First-principles data

crystal & space group & theory & result \\
\hline
ordered Ga₀.₅Al₀.₅Sb₀.₈As₀.₂ & P2, #3 & r2SCANh, of the electrons alone, at long wavelengths & refractive index n 3.338; refractive index anisotropy (Δn) 0.016 \\
gadolinium scandium nitride GdScN₂ & R3̄m, #166 & Meep, on r2SCAN & extinction ratio of the wire grid at 193 nm 33.9 dB; pass-axis transmittance of the wire grid at 193 nm 25 % \\